DFT results

According to at 0 K, the Pockels tensor, RaBaN2H2 (P21/m) has a max. clamped EO coefficient r_ij of 0.00 pm/V, a maximum ratio of clamped n³r to the dielectric constant in the field direction of 0.00 pm/V and a clamped (n³r)_max of 0.0 pm/V.
At the at 0 K, r2SCAN level, Li2TiO3 (Imm2) shows a max. clamped EO coefficient r_ij of 32.48 pm/V, a highest clamped EO figure of merit n³r of 363.0 pm/V and a clamped (n³r/ε)_max with ε along the field of 11.43 pm/V.
According to at 0 K, r2SCAN, W3O6(BO3)2 (P31m) has a max. clamped EO coefficient r_ij of 18.88 pm/V, a highest clamped EO figure of merit n³r of 126.4 pm/V and a clamped (n³r/ε)_max with ε along the field of 16.20 pm/V.
At the at 0 K, the Pockels tensor level, LaBi3O4S2 (C2/m) shows a max. clamped EO coefficient r_ij of 0.00 pm/V, a maximum ratio of clamped n³r to the dielectric constant in the field direction of 0.00 pm/V and a clamped (n³r)_max of 0.0 pm/V.
According to at 0 K, r2SCAN, LiAgHgI4 (P222) has a max. clamped EO coefficient r_ij of 11.72 pm/V, a clamped (n³r)_max of 108.3 pm/V and a maximum ratio of clamped n³r to the dielectric constant in the field direction of 13.33 pm/V.
At the at 0 K, the Pockels tensor level, BaMg2Se3 (Immm) shows a max. clamped EO coefficient r_ij of 0.00 pm/V, a maximum ratio of clamped n³r to the dielectric constant in the field direction of 0.00 pm/V and a clamped (n³r)_max of 0.0 pm/V.
According to at 0 K, r2SCAN, wurtzite GaN has a max. clamped EO coefficient r_ij of 0.56 pm/V, a highest clamped EO figure of merit n³r of 7.3 pm/V and a clamped (n³r/ε)_max with ε along the field of 0.69 pm/V.
At the at 0 K, r2SCAN+rVV10 level, chalcopyrite LiInTe2 shows a max. clamped EO coefficient r_ij of 6.13 pm/V, a highest clamped EO figure of merit n³r of 99.1 pm/V and a clamped (n³r/ε)_max with ε along the field of 10.80 pm/V.
According to at 0 K, r2SCAN, defect chalcopyrite HgGa2S4 (I-4) has a max. clamped EO coefficient r_ij of 5.85 pm/V, a clamped (n³r)_max of 87.5 pm/V and a maximum ratio of clamped n³r to the dielectric constant in the field direction of 7.80 pm/V.
At the at 0 K, the Pockels tensor level, RbNa8Ga3P6 (Pnma) shows a max. clamped EO coefficient r_ij of 0.00 pm/V, a clamped (n³r/ε)_max with ε along the field of 0.00 pm/V and a highest clamped EO figure of merit n³r of 0.00 pm/V.
At the at 0 K, the Pockels tensor level, CsZnPO4 (Pnma) shows a max. clamped EO coefficient r_ij of 0.00 pm/V, a maximum ratio of clamped n³r to the dielectric constant in the field direction of 0.00 pm/V and a clamped (n³r)_max of 0.0 pm/V.
According to at 0 K, r2SCAN, low-cristobalite GaPO4 has a max. clamped EO coefficient r_ij of 1.01 pm/V, a maximum ratio of clamped n³r to the dielectric constant in the field direction of 0.88 pm/V and a clamped (n³r)_max of 3.9 pm/V.
At the at 0 K, r2SCAN+rVV10 level, K3WOHS4 (Pmn21) shows a max. clamped EO coefficient r_ij of 1.75 pm/V, a highest clamped EO figure of merit n³r of 11.5 pm/V and a clamped (n³r/ε)_max with ε along the field of 1.98 pm/V.
At the at 0 K, r2SCAN level, NaBaIrH6 (F-43m) shows a max. clamped EO coefficient r_ij of 4.06 pm/V, a highest clamped EO figure of merit n³r of 26.3 pm/V and a clamped (n³r/ε)_max with ε along the field of 2.83 pm/V.
At the at 0 K, r2SCAN level, LaSnO2Cl (I4mm) shows a max. clamped EO coefficient r_ij of 5.80 pm/V, a highest clamped EO figure of merit n³r of 58.2 pm/V and a maximum ratio of clamped n³r to the dielectric constant in the field direction of 6.28 pm/V.
At the at 0 K, r2SCAN level, NaAlH4 (Cmc21) shows a max. clamped EO coefficient r_ij of 2.48 pm/V, a highest clamped EO figure of merit n³r of 15.7 pm/V and a clamped (n³r/ε)_max with ε along the field of 1.60 pm/V.
According to at 0 K, r2SCAN+rVV10, KLi3Nb4O12 (R3) has a max. clamped EO coefficient r_ij of 57.78 pm/V, a clamped (n³r)_max of 690.8 pm/V and a maximum ratio of clamped n³r to the dielectric constant in the field direction of 10.80 pm/V.
According to at 0 K, r2SCAN+rVV10, Au2O(SeO3)2 (Pba2) has a max. clamped EO coefficient r_ij of 1.57 pm/V, a highest clamped EO figure of merit n³r of 15.3 pm/V and a clamped (n³r/ε)_max with ε along the field of 2.86 pm/V.
According to at 0 K, r2SCAN, RbMoO3F (P2) has a max. clamped EO coefficient r_ij of 66.54 pm/V, a clamped (n³r)_max of 551.4 pm/V and a maximum ratio of clamped n³r to the dielectric constant in the field direction of 21.17 pm/V.
According to at 0 K, PBEsol, KCaF3 (R3c) has a max. clamped EO coefficient r_ij of 2.04 pm/V, a highest clamped EO figure of merit n³r of 6.3 pm/V and a maximum ratio of clamped n³r to the dielectric constant in the field direction of 0.37 pm/V.
At the at 0 K, the Pockels tensor level, Pb2(SO4)F2 (C2/c) shows a max. clamped EO coefficient r_ij of 0.00 pm/V, a maximum ratio of clamped n³r to the dielectric constant in the field direction of 0.00 pm/V and a clamped (n³r)_max of 0.0 pm/V.
According to at 0 K, r2SCAN+rVV10, NaAsTe2 (Cc) has a max. clamped EO coefficient r_ij of 32.10 pm/V, a highest clamped EO figure of merit n³r of 1219.7 pm/V and a clamped (n³r/ε)_max with ε along the field of 85.93 pm/V.
At the at 0 K, r2SCAN level, RbNbO3 (P4mm) shows a max. clamped EO coefficient r_ij of 20.84 pm/V, a clamped (n³r)_max of 147.0 pm/V and a maximum ratio of clamped n³r to the dielectric constant in the field direction of 6.04 pm/V.
At the at 0 K, r2SCAN level, AgAuBr2 (C2) shows a max. clamped EO coefficient r_ij of 3.44 pm/V, a highest clamped EO figure of merit n³r of 39.0 pm/V and a clamped (n³r/ε)_max with ε along the field of 6.80 pm/V.
According to at 0 K, r2SCAN+rVV10, Mg2TaN3 (Cc) has a max. clamped EO coefficient r_ij of 30.76 pm/V, a clamped (n³r)_max of 672.2 pm/V and a maximum ratio of clamped n³r to the dielectric constant in the field direction of 13.51 pm/V.
According to at 0 K, r2SCAN, Pb2(BO3)I (P321) has a max. clamped EO coefficient r_ij of 2.68 pm/V, a highest clamped EO figure of merit n³r of 23.4 pm/V and a clamped (n³r/ε)_max with ε along the field of 2.29 pm/V.
According to at 0 K, r2SCAN, BaTaO2N (P31) has a max. clamped EO coefficient r_ij of 80.72 pm/V, a clamped (n³r/ε)_max with ε along the field of 8.78 pm/V and a highest clamped EO figure of merit n³r of 1383.5 pm/V.
According to at 0 K, r2SCAN+rVV10, Cs2GeI3Br (Cmc21) has a max. clamped EO coefficient r_ij of 88.48 pm/V, a clamped (n³r)_max of 996.3 pm/V and a maximum ratio of clamped n³r to the dielectric constant in the field direction of 62.21 pm/V.
At the at 0 K, r2SCAN level, K2BaSnTe4 (I-42m) shows a max. clamped EO coefficient r_ij of 5.79 pm/V, a clamped (n³r)_max of 83.9 pm/V and a maximum ratio of clamped n³r to the dielectric constant in the field direction of 7.69 pm/V.
According to at 0 K, r2SCAN+rVV10, Na2TlAs5S9 (P1) has a max. clamped EO coefficient r_ij of 7.18 pm/V, a highest clamped EO figure of merit n³r of 135.8 pm/V and a clamped (n³r/ε)_max with ε along the field of 12.54 pm/V.
At the at 0 K, PBEsol level, SrPb(CO3)2 (R3m) shows a max. clamped EO coefficient r_ij of 7.73 pm/V, a highest clamped EO figure of merit n³r of 61.6 pm/V and a maximum ratio of clamped n³r to the dielectric constant in the field direction of 3.40 pm/V.
At the at 0 K, r2SCAN level, LiGaSiTe4 (I-4) shows a max. clamped EO coefficient r_ij of 5.98 pm/V, a highest clamped EO figure of merit n³r of 111.5 pm/V and a clamped (n³r/ε)_max with ε along the field of 12.05 pm/V.